Within r2SCAN meta-GGA, ZnBe4Te5 in R3m (temperature: 300) is found to have a lattice thermal conductivity along the c axis at 300 K (BTE, r2SCAN) of 15.59 W/(m·K) and a κL(isotopically pure)/κL(natural) − 1 (r2SCAN, 300 K) of 22.6 %.